Task: estimate the ωB97X-D3(BJ) result for the reactant complex (RC) of the oxidative addition RhCl₃(g) + PH₃(g) → RhH(PH₂)Cl₃(g) (total electron spin 0) (remark: a ground state's spin is unsure).
Answer: S − ΣS(free reactants) at 298 K, 1 bar -151.4 J/(mol K)

Task: estimate the ωB97X-D3(BJ) result for the product complex of the gas-phase reaction Hf(CH3)2Cp2 + SiCl(OSiH3)3 → Hf(CH3)2CpCl + Si(OSiH3)3(cyclo[CHCHCHCHCH]) (singlet; second reactant: a molecular model of a chloride; surface modeled: silica).
Answer: S − ΣS(free reactants) at 298 K, 1 bar -180.2 J/(mol K) and Hirshfeld partial charge summed over the first reactant's atoms 0.21 e

Q: What does ωB97X-D3(BJ) give for the post-reaction complex of the ligand exchange BH(CH₃)₂ + AlH₃ → BH₂CH₃ + AlH₂(CH₃) in the gas phase (total electron spin 0)?
A: The S − ΣS(free reactants) at 298 K, 1 bar is -150.3 J/(mol K), the length of the additional B-Al bond between the two reactants is 2.19 angstrom, the Mayer bond index of the additional B–Al bond joining the two reactants is 0.36, the length of the additional B-H bond between the two reactants is 1.30 angstrom, the Mayer bond index of the additional B–H bond joining the two reactants is 0.51 and the length of the additional H-Al bond between the two reactants is 1.74 angstrom.

Task: estimate the ωB97X-D3(BJ) result for the reactant complex of the gas-phase ligand exchange TaH3(CH3O)2 + BH3 → TaH4(CH3O) + BH2OCH3 (singlet).
Answer: S − ΣS(free reactants) at 298 K, 1 bar -151.1 J/(mol K), length of the additional Ta-B bond between the two reactants 2.30 angstrom, Mayer bond index of the additional Ta–B bond joining the two reactants 0.52, length of the additional H-B bond between the two reactants 1.26 angstrom, Mayer bond index of the additional H–B bond joining the two reactants 0.64 and Hirshfeld partial charge summed over the first reactant's atoms 0.20 e

Q: What does ωB97X-D3(BJ) give for the post-reaction complex of the ligand exchange WOF₄ + TiCl₄ → WOClF₃ + TiCl₃F in the gas phase (total electron spin 0)?
A: The S − ΣS(free reactants) at 298 K, 1 bar is -154.7 J/(mol K), the length of the additional F-Ti bond between the two reactants is 2.29 angstrom, the Mayer bond index of the additional F–Ti bond joining the two reactants is 0.22 and the Hirshfeld partial charge summed over the first reactant's atoms is -0.06 e.

Task: estimate the ωB97X-D3(BJ) result for the product complex of the gas-phase ligand exchange TaH(CH3O)4 + SiH4 → TaH2(CH3O)3 + SiH3OCH3 (singlet).
Answer: S − ΣS(free reactants) at 298 K, 1 bar -154.7 J/(mol K), length of the additional Ta-Si bond between the two reactants 3.25 angstrom, Mayer bond index of the additional Ta–Si bond joining the two reactants 0.14 and Hirshfeld partial charge summed over the first reactant's atoms 0.05 e